DFT results

formula; space group; measured; theory; result
BaCdSb2; I4/mmm; -; r2SCAN+rVV10; "interband imaginary permittivity ε″ at 0.5 eV 7.3; interband imaginary permittivity ε″ at 0.75 eV 9.9; interband imaginary permittivity ε″ at 1 eV 4.6; interband imaginary permittivity ε″ at 1.25 eV 3.3; interband imaginary permittivity ε″ at 1.5 eV 3.1; interband imaginary permittivity ε″ at 2 eV 4.8"
tellurium dioxide; Pnma; TeO2 (α, P41212): optical gap 3.75 eV; r2SCAN; r2SCAN gap without SOC 3.40 eV
Ba3Ca5; R-3m; -; r2SCAN; V/N 51 Å^3/atom
Ca2Zn2Ga; C2/c; -; r2SCAN; "hyperbolic window width 0.00 eV; mean interband ε″ (800–2500 nm) 46"
Sc4CoCu2Al; R-3m; -; r2SCAN; "aluminum 3p occupation number per atom 2.8; DOS-weighted average of E − E_F over occupied Al 3p states -2.20 eV"
NiRuSbO6; P-31c; -; r2SCAN+U shifted to the HSE06 gap; "calculated absorption edge offset above E_g 0.15 eV; threshold energy for direct absorption of 10 per micrometer 2.60 eV; absorption coefficient at 589 nm from direct transitions 0.00 per μm; ideal solar cell efficiency for a 0.5 μm thick absorber with direct absorption only 15.2 %"
perovskite SrHfS3; Pnma; -; r2SCAN; "Pugh's ductility index (B/G) 1.67; longitudinal sound velocity v_L 4.47 km/s; transverse wave speed c_T 2.58 km/s; mean sound velocity v_m 2.86 km/s; Debye temperature 300 K; κ_ph,min 0.67 W m⁻¹ K⁻¹"
RuRhP; Pnma; -; r2SCAN; "intraband plasma frequency 1.98 eV; rms Fermi velocity ⟨v_F²⟩^(1/2) 2.08 ×10⁵ m/s; ρλ 29.1 ×10⁻¹⁶ Ω m²; ω_p,min 1.91 eV; maximum Drude plasma frequency 2.08 eV; figure of merit ρλ along the optimal transport axis 28.0 ×10⁻¹⁶ Ω m²"